{"compound": "cubic copper", "space_group": "Fm-3m, cubic", "system": "Al-B pair (Al on Cu's site and interstitial B), supercell of 108 sites, pair distance 4.06 Å, 1 shared host neighbour, B with 6 neighbouring Cu", "method": "PBEsol on rescaled r2SCAN geometries", "remark": "not checked against measurements; the lone B has another site of nearly the same energy; may not be converged with the k-mesh", "E_bind (> 0 attractive, < 0 repulsive) [eV]": 0.002}